Simulation summary

## (100) face of silicon, 2×1 reconstructed and covered with one chlorine per dimer atom, after 6.8 chlorine atoms per square nanometer are swapped for fluorine, recoil ejection of F from the surface, outermost F atom with 1 F-Si bond to the surface, recoil along the outward surface normal, 1.18 nm² cell, 0 K
r2SCAN molecular dynamics results
remark: not checked against measurements
outward kinetic energy of escaped fluorine (estimated, 6.915 eV recoil): 0.18 eV
outward kinetic energy of escaped fluorine (estimated, 8.307 eV recoil): 1.87 eV

## α-quartz SiO2(0001) with 9.7 geminal silanols per nm², then modified (added HF: 0.7 per nm²), recoil ejection of F from the surface, outward normal impulse on the fluorine atom, bound to 1 surface silicon atom and recessed 2.44 Å from the highest atom, 1.44 nm² simulation cell at 0 K
r2SCAN molecular dynamics results
remark: not checked against measurements
outward kinetic energy of escaped fluorine (estimated, 10.22 eV recoil): 0.21 eV

## fluorinated α-Al2O3(0001), with 5.1 terminal F and 5.1 bridging F per nm², recoil ejection of F from the surface, outermost F atom with 1 F-Al bond to the surface, recoil along the outward surface normal, 1.37 nm² cell, 0 K
r2SCAN molecular dynamics results
remark: not checked against measurements
outward kinetic energy of escaped fluorine (estimated, 8.106 eV recoil): 0.13 eV
outward kinetic energy of escaped fluorine (estimated, 10.07 eV recoil): 2.48 eV

## dimerized Si0.5Ge0.5(100) (2×1) precovered with one H per dimer atom and loaded with an additional 4.9 HF per nm², recoil ejection of F from the surface, outermost F atom with 1 F-Si bond to the surface, recoil along the outward surface normal, 1.22 nm² cell, 0 K
r2SCAN molecular dynamics results
remark: not checked against measurements
outward kinetic energy of escaped fluorine (estimated, 7.923 eV recoil): 0.01 eV
outward kinetic energy of escaped fluorine (estimated, 9.733 eV recoil): 2.33 eV

## initially bare TiN(100), then modified (N replaced by 3 F: 5.6 per nm²), recoil ejection of F from the surface, outward normal impulse on the fluorine atom, bound to 1 surface titanium atom and recessed 0.02 Å from the highest atom, 0.71 nm² simulation cell at 0 K
r2SCAN molecular dynamics results
remark: not checked against measurements
outward kinetic energy of escaped fluorine (estimated, 8.981 eV recoil): 1.15 eV

## tungsten (110) (clean starting surface, added fluorine coverage 7.1 nm⁻²), recoil ejection of F from the surface, 0.85 nm² slab at 0 K, outermost F launched along the outward normal, 2 bonds to substrate W
r2SCAN molecular dynamics results
remark: not checked against measurements
outward kinetic energy of escaped fluorine (estimated, 5.525 eV recoil): 0.18 eV
outward kinetic energy of escaped fluorine (estimated, 7.684 eV recoil): 2.35 eV